Computed values

AgCu8 [No. 139], ε_biax = +2.4% in the (001) plane, all other strains zero | EAM (force field) | strain energy Es 13.24 meV/atom | mean biaxial stress (tension positive) 6.697 GPa
BaHfP2O8 [No. 164], biaxially strained by -0.75% in the (0001) plane | r²SCAN | strain energy Es 1.251 meV/atom | mean biaxial stress (tension positive) -1.790 GPa
ScNiAs [No. 216], biaxially strained by -0.5% in the (001) plane | r²SCAN | strain energy Es 0.705 meV/atom | mean biaxial stress (tension positive) -1.230 GPa
Ba2RuZnO6 [No. 225], +1% [111] uniaxial strain | CHGNet 0.3.0 (machine-learned potential) (remark: not the ground state) | strain energy Es 0.516 meV/atom | uniaxial stress σ (positive in tension) 1.279 GPa
CsKCd2SPo2 [Cm], +2.4% biaxial strain in the (001) plane | r2SCAN+rVV10 | strain energy Es 4.193 meV/atom | mean biaxial stress (tension positive) 0.748 GPa
MgInAlO4 [No. 160], +3% [0001] uniaxial strain | GGA-PBEsol | strain energy Es 5.920 meV/atom | uniaxial stress σ (positive in tension) 5.846 GPa
MoSTe [No. 160], biaxially strained by +1% in the (0001) plane | PET-OMAD-S+D3(BJ) (machine-learned potential) | strain energy Es 3.036 meV/atom | mean biaxial stress (tension positive) 2.609 GPa
SnBr2 [C2/m], -0.75% uniaxial strain along [100] | rVV10 | strain energy Es 0.061 meV/atom | uniaxial stress σ (positive in tension) -0.078 GPa
gahnite (zinc aluminate), ε_biax = -1.5% in the (001) plane, all other strains zero | GGA-PBEsol | strain energy Es 6.628 meV/atom | mean biaxial stress (tension positive) -7.217 GPa
Cd3Hg2S4Te [No. 44], biaxially strained by +3% in the (100) plane | r²SCAN | strain energy Es 12.27 meV/atom | mean biaxial stress (tension positive) 2.377 GPa
MgCd4Te5 [No. 160], +2.25% [1-100] uniaxial strain | SG4 | strain energy Es 1.902 meV/atom | uniaxial stress σ (positive in tension) 0.855 GPa
tetragonal yttrium niobate, ε_biax = +2.4% in the (001) plane, all other strains zero | PET-OMAD-S (machine-learned potential) | strain energy Es 15.27 meV/atom | mean biaxial stress (tension positive) 7.901 GPa